Within DFT (r2SCAN), tetragonal Co3V2 (space group No. 139) is found to have a formation energy of -0.03 eV per atom.
YSc2InN4 (space group Cmmm) (+1% biaxial strain in the (001) plane, other dimensions held) was studied in PET-OMAD-S (machine-learned potential) (remark: without LO-TO splitting), where its highest zone-center phonon equals 607 cm⁻¹.
Within DFT-LDA, tetragonal Cu2Ti (space group No. 129) is found to have a volume of 12.6 Å³ per atom.
When BaO (NaCl type, Fm-3m) is measured, the smallest direct gap is 3.98 eV (single crystal, 2 K, direct gap at X point). Within EV93, BaO (space group P63mc) is found to have a calculated smallest direct gap of 3.194 eV.
Within mBEEF, orthorhombic GaInB2Sb4 (space group No. 38) is found to have a volume of 24.4 Å³ per atom.
Sn2Ge2STe3 (space group Pm) was studied in DFT (r2SCAN), where its hole mass (harmonic mean over directions) equals 0.647 m_e.
Within EAM (force field), cubic NiPt7 (space group No. 225) (remark: without LO-TO splitting) is found to have a highest zone-center phonon of 189 cm⁻¹.
Within DFT (r2SCAN), NaLi2YP2 (space group P-3m1) (on the lattice of NaLi2AcP2) is found to have a static dielectric constant of 41.8.
Rb4AuBr3 (space group Cmmm) was studied in DFT (PBEsol), where its lowest optical phonon at the zone centre (negative if imaginary) equals 26.37 cm⁻¹, its mean electronic relative permittivity equals 2.862 and its long-wavelength refractive index (mean over directions) equals 1.692.
Within DFT (r2SCAN), BaMgSi (space group Pnma) is found to have a shear modulus (Hill average) of 22.86 GPa, a Young's modulus (Hill average) of 56.35 GPa, a Poisson's ratio (Hill average) of 0.233, a longitudinal speed of sound in a polycrystal of 4.166 km/s and a transverse speed of sound in a polycrystal of 2.459 km/s.
Within hybrid DFT (HSE06), AgLi4NBr2 (space group R-3m) (on the lattice of NaLi4NBr2) is found to have a calculated smallest direct gap of 1.537 eV.
Within DFT (PBEsol), rhombohedral ZnGeN2 (space group No. 166) (remark: doubtful) is found to have a static dielectric constant of 57.0.